Calculated properties

complex of one oxygen vacancy and 2 hydrogen atoms near the interface of orthorhombic-phase Hf0.5Zr0.5O2(100) on amorphous SiO2, at a depth of 5.7 Å in amorphous SiO2 from interface 1 | HSE (remark: one site in one model; one charge is only metastable; the passivant doesn't stay bonded at the defect; includes a wider rearrangement of the stack; this method missed its lab check) | thermodynamic transition level (+3/+2) with respect to the valence band maximum of orthorhombic Hf0.5Zr0.5O2: -0.53 eV
the reaction SiH3Cl* → SiH2Cl* + H* on Si-terminated Mo3Si(110) precovered with 3.7 PF3 per nm², 1.35 nm² cell | RPBE//rev-vdW-DF2 (remark: the layer rearranges into a higher form than its reference, and a lower one may exist; the reactant is unbound in this method, so this means little) | activation energy from the adsorbed reactant: 0.28 eV
P(CH3)3* on Al/Cu-terminated θ-CuAl2(101), in-plane cell area 1.41 nm² | rev-vdW-DF2 (remark: not checked against measurements; the surface itself rearranges; at best metastable in rev-vdW-DF2; a forced packing, past saturation) | adsorption energy per adsorbate averaged over the adlayer, 4.3 per square nanometre, negative if bound: -0.31 eV
AlN (aluminum nitride), substitutional As on the N site, total spin moment of 1 μB in the +3 charge state and 2 μB in the +2 charge state | HSE (remark: the spin is unsure; a lower electronic state was found; such values missed their lab check) | relaxation energy in charge state +3, from the equilibrium geometry of charge state +2: 1.06 eV | relaxation energy in charge state +2, from the equilibrium geometry of charge state +3: 2.67 eV
the reaction Rh(CH2CHCHCH2)(Cp)* → Rh(Cp)* + CH2CHCHCH2* on Rh(211) precovered with 7.9 O per nm², 1.78 nm² cell | harmonic transition-state theory on RPBE//rev-vdW-DF2 (remark: the surface itself rearranges; the layer rearranges into a higher form than its reference, and a lower one may exist; only an estimate, as no saddle converged; may be too fast, as any rise to the separated fragments isn't counted; the reactant is unbound in this method, so this means little) | log10(kf/s⁻¹) at 200 °C: 10.7 | log10(kf/s⁻¹) at 300 °C: 11.2 | log10(kf/s⁻¹) at 400 °C: 11.5
aqueous Ge–N bond scission via acid hydrolysis with H3O⁺ in a GeF3-NHGe(OH)3 cluster representing the oxidized surface of germanium nitride, plus 3 explicit H2O, etchant conc. 1 M, proceeding associatively | PBE0-D3(BJ)/SMD//B3LYP-D4 (remark: this method missed its lab check; the change with temperature is unreliable; probably too high, as the hydronium must stay beside the bond) | log10 k (Eyring, per bond, k in s⁻¹, 80 °C, 1 M etchant): 5.4 | log10 k (Eyring, per bond, k in s⁻¹, 160 °C, 1 M etchant): 6.2
Bi3SbTe6 in R-3m, substitutional C on the Te site, site 6c of an ordered alloy, 3 Bi neighbours, ⟨d⟩ = 3.07 Å, most favourable growth regime, elemental-referenced chemical potentials of 0 eV (C) and -0.22 eV (Te) | r²SCAN+rVV10 with HSE06 band edges (remark: a lower state may be missing; not checked against measurements) | formation energy (charge -1, Fermi level at VBM): 4.92 eV | formation energy (charge -2, Fermi level at VBM): 5.20 eV | formation energy for EF in the middle of the band gap: 4.50 eV
pristine GaAs (110) facet, surface Ga atom (bonded to 3 As, and to O of the adsorbate; 0.5 Å below the adsorbate-free surface's top heavy atom) beside intact adsorbed H2O, coverage = 0.74/nm2 | PBEsol ΔSCF on r²SCAN+rVV10 geometries (remark: its lab check passed, but had no case like this; its calibration, in a metal, may not carry over) | Ga 2p3/2 binding energy (referenced to the vacuum level of the adsorbate-free surface, calibrated to one measured line): 1121.85 eV
(CH3)2NNH2(ads) → CH3N(CH2)NH2(ads) + H(ads) on Mo(110) at a Cl precoverage of 8.0 nm⁻², in-plane cell area 1.12 nm² | harmonic transition-state theory on RPBE//rev-vdW-DF2 (remark: the layer rearranges into a higher form than its reference, and a lower one may exist; the barrier may be too high, as the path starts above the reactants' lowest state; may be too fast, as any rise to the separated fragments isn't counted; the reactant is unbound in this method, so this means little) | log10(kf/s⁻¹) at 200 °C: -4.6 | log10(kf/s⁻¹) at 300 °C: -1.8 | log10(kf/s⁻¹) at 400 °C: 0.2
amorphous sp²-bonded BN, reaction B-N + HCl → B-Cl + H-N of one molecule with one B-N bond, mean over 3 typical bonds | rev-vdW-DF2 on r²SCAN+rVV10 geometries (remark: the same calculation in r2SCAN+rVV10 missed its lab check on reaction energies; the glass is a bond-switching model; many such bonds gave no path) | overall reaction energy from the free gas molecule and guest-free glass to the product (negative if downhill): 0.39 eV
Al6Re in Cmcm, defect pair of a N interstitial and a vacant Al site, vacancy on the 8e Al site, in a hole beside the vacant site | r²SCAN (remark: not checked against measurements) | formation energy above that of the most favorable N site, at the Al-rich extreme where the formation energy of a native defect falls to zero: 2.35 eV | formation energy above that of the most favorable N site, at the Re-rich extreme where the formation energy of a native defect falls to zero: 1.84 eV | ΔEf relative to the most stable N site (midpoint chemical potentials): 2.07 eV
fluorinated (111) face of bixbyite-structured Y2O3 carrying 3.1 bridging fluorine atoms per square nanometer, C atom (in C5H7O2; bonded to 3 H and C; one of 2 alike) of reacted acetylacetone (enol) (split into C5H7O2 (on Y) and H (on O)), coverage = 0.52/nm2 | PBEsol ΔSCF on r²SCAN+rVV10 geometries (remark: not checked against measurements; other products may be lower) | core-level shift of C 1s with respect to the C bonded to 3 H and C in gaseous acetylacetone, averaged over 2 such atoms: -1.03 eV